First-principles data

a (001)-oriented Sc$_{3}$Se$_{2}$S surface (Immm) (Se-terminated, with Sc beneath) was studied in r²SCAN, where its tensile surface stress averaged over directions equals 1.3 N/m. A substitutionally disordered alloy of LuGdO$_{3}$ (Ia-3) was studied in r²SCAN, where its mean sizes of spin moments in atomic spheres (Gd) equals 6.84 μB. Within r²SCAN, a defect pair of O in an interstitial position and a Si substitutional in diamond-cubic Ge (Fd-3m) is found to have a binding energy (positive if they attract) (Si_Ge(0) + O_i(0) → Si_Ge–O_i(0)) of 0.93 eV. CaYRh (I4mm) was studied in r2SCAN+rVV10, where its nearest neighbours (Y–Rh) equals 2.84 Å and its nearest neighbours (Ca–Rh) equals 3.05 Å. a (100)-oriented BaAl$_{2}$Te$_{4}$ surface (P4/nbm) (terminated by 2 Te, with BaAl$_{2}$ beneath, from the bulk band edges) was studied in r2SCAN+rVV10, where its electron affinity equals 3.79 eV. The O vacancy in baddeleyite TiO$_{2}$ (atomic position 4e: 0.44, 0.18, 0.65) was studied in r2SCAN with HSE06 band edges (remark: further charges may be stable), where its unpaired electrons (charge +2) equals 0.00 and its unpaired electrons (charge +1) equals 1. Within r2SCAN+rVV10 with HSE06 band edges, S on the Br site in Hg$_{2}$As$_{3}$Br (C2/c) (under the most favorable growth conditions for the defect) is found to have a formation energy with Fermi level at valence band top (charge +1) of 0.42 eV and a formation energy with Fermi level at valence band top (charge -1) of 1.61 eV. a (100)-oriented fcc Ag surface (Ag-terminated, with Ag beneath) was studied in r²SCAN, where its surface energy equals 1.01 J/m². When Ag (Fm-3m) is measured, the mean surface energy is 1.14 J/m² (crystal-vapor). Within HSE, Be on the B site in Tm$_{3}$B$_{5}$O$_{12}$ (Pmna) (Wyckoff site 8i, x = 0.2, y = 0.47, z = 0.15) (remark: further charges may be stable; 4f levels left out) is found to have a transition level above valence band (0/-1) of 0.85 eV and a transition level below conduction band (0/-1) of 6.32 eV. Within HSE, the (110) surface of Ca2Nb2O7 (Cmc21) (ending in CaO over O, from the bulk band edges) is found to have an electron affinity of 2.60 eV. Al on the Be site in MgBe$_{2}$S$_{3}$ (Cc) (lattice site 4a (0.5 0.24 0.99), growth environment most favourable for its incorporation) was studied in r2SCAN with HSE06 band edges, where its formation energy with Fermi level in mid gap equals -0.43 eV. Within r²SCAN, a (100)-oriented skutterudite IrP$_{3}$ surface (terminated by half a layer of P, with P and Ir beneath, from the bulk band edges) is found to have an electron affinity of 4.37 eV. The (010) surface of TaO2 (Pbca) (ending in half a plane of O over Ta, O, O, Ta, 2 O and Ta) was studied in r²SCAN, where its work function equals 5.04 eV. Within r²SCAN, the (0001) face of hexagonal TbCo3B2 (No. 191) (top layer a half layer of Co, then TbB2) is found to have a surface energy of 2.52 J/m². Within r2SCAN with HSE06 band edges, an O self-interstitial in Ag$_{3}$BO$_{3}$ (R-3c) (Δμ from equilibrium with the host's decomposition products) (remark: further charges may be stable) is found to have a formation energy with Fermi level in mid gap of 1.29 eV. a (001)-oriented Ba$_{3}$LaPt$_{2}$O$_{9}$ surface (C2/c) (O-terminated, with BaO beneath) was studied in r²SCAN, where its work function equals 4.76 eV. a (001)-oriented ZrAl3-type Pd$_{3}$In surface (I4/mmm) (terminated by 2 Pd, with PdIn beneath and, on the other side, PdIn-terminated, with 2 Pd beneath) was studied in r²SCAN, where its mean surface energy equals 1.59 J/m² and its mean tensile surface stress averaged over directions equals 2.4 N/m. Within r²SCAN, a (010)-oriented M'-LuTaO$_{4}$ surface (terminated by 2 O, with Lu beneath) is found to have a surface energy of 0.81 J/m². Within r2SCAN+rVV10 with HSE06 band edges, Cl on the Se site in CuAlP$_{2}$Se$_{6}$ (R3) (9b lattice site, (x, y, z) = (0.01, 0.35, 0.15), growth limit where this defect forms most easily) is found to have a formation energy with Fermi level in mid gap of 1.06 eV. Within HSE, a defect pair of Sr on the Hf site and Ca on the Hf site in monoclinic HfO$_{2}$ (P2$_{1}$/c) (remark: the host may rearrange around Ca_Hf–Sr_Hf(0); the host may rearrange around Ca_Hf(0); the host may rearrange around Sr_Hf(0)) is found to have a binding energy (positive if they attract) (Ca_Hf(0) + Sr_Hf(0) → Ca_Hf–Sr_Hf(0)) of 0.61 eV. Within r²SCAN, a (110)-oriented Sc$_{2}$MgSi$_{2}$ surface (P4/mbm) (terminated by 2 Mg, with Sc beneath) is found to have a work function of 3.72 eV. a (110)-oriented Fe$_{11}$Si$_{5}$ surface (Pm-3m) (Fe$_{6}$Si$_{2}$-terminated, with Fe$_{5}$Si$_{3}$ beneath) was studied in r²SCAN, where its work function equals 4.74 eV. Within r2SCAN with HSE06 band edges, antisite In on the Y sublattice in YInF$_{6}$ (Fm-3m) (under the most favorable growth conditions for the defect) is found to have a formation energy with Fermi level in mid gap of -0.09 eV. Within r²SCAN, a (100)-oriented BaZnP$_{2}$O$_{7}$ surface (P-1) (O-terminated, with O and BaZnO beneath) is found to have a filled surface states above valence top of 0.53 eV and a tensile surface stress averaged over directions of 0.5 N/m.